r²SCAN predicts that Ge substituting for Ga (5-fold site) in Ca2CuGa3Al4 [C222] (1 in 9) has a substitutional energy of 0.13 eV.
SevenNet-l3i5 (machine-learned potential) gives the Ge_{P} defect in In₃N₂P [Cc, #9] (sublattice concentration 1/6) a substitutional energy of 1.24 eV.
r2SCAN+rVV10 predicts that the Ga_{Pt} defect (next to 8 Fe and 4 Pt) in Fe₅Pt₃ [Cmmm, #65] (sublattice concentration 1/12) has a substitutional energy of -0.11 eV.
vdW-DF-cx gives the S_{Se} defect (site 5 of 8) in TaSn₂PtSe₈ [P3m1, #156] (sublattice concentration 1/32) (remark: doubtful: it includes the strain energy of another functional's geometry) a substitutional energy of -0.16 eV.
optB88-vdW predicts that the Sb_{Ti} defect in titanium disulfide [I4₁/amd, #141] (sublattice concentration 1/8) has a substitutional energy of 4.36 eV.
r2SCAN+D3(BJ)-ATM gives the Te_{Se} defect (next to 1 Cd and 3 Hg) in Cd₂HgSSe₂ [P3m1, #156] (sublattice concentration 1/8) a substitutional energy of 0.36 eV.
r²SCAN predicts that the Sn_{Ir} defect in CuIrS₂ [P2₁/m, #11] (sublattice concentration 1/8) has a substitutional energy of 0.50 eV.
PET-OMAD-S+D3(BJ) (machine-learned potential) gives the Si_{Ga} defect in GaAl₃N₄ [P2₁, #4] (sublattice concentration 1/4) a substitutional energy of -1.13 eV.
SevenNet-l3i5 (machine-learned potential) predicts that the Ni_{Ga} defect in wurtzite gallium arsenide (sublattice concentration 1/18) has a substitutional energy of 1.17 eV.
PET-OMat-S (machine-learned potential) predicts that the Cd_{Ga} defect (12-fold site) in LaCu₄Ga₆ [P6̄m2, #187] (sublattice concentration 1/18) has a substitutional energy of 0.40 eV.
r²SCAN predicts that the F_{C} defect (next to 6 Zr) in HfZr₃Al₂C₂ [P3m1, #156] (sublattice concentration 1/8) has a substitutional energy of -1.44 eV.
r2SCAN+SOC predicts that the Al_{Hg} defect in CdHgSTe [I2₁2₁2₁, #24] (sublattice concentration 1/8) (remark: doubtful: it includes the strain energy of another functional's geometry) has a substitutional energy of -0.84 eV.